First-principles data

r2SCAN+rVV10 gives a Cl atom (in Cl3HOV; bonded to V; accepting 2 H bonds from O) of the adsorbed product of the step O-H* + VOCl3 → O-VCl3(OH)* on α-cristobalite SiO2(101) with 4.9 single silanols per nm² (coverage 0.61 per nm²) (remark: the product may have lower forms) a bond length Cl-V of 2.50 Å, a shortest hydrogen-bond length from H to its acceptor (accepted from O) of 2.13 Å and a height above the adsorbate-free surface's top heavy atom of 1.5 Å.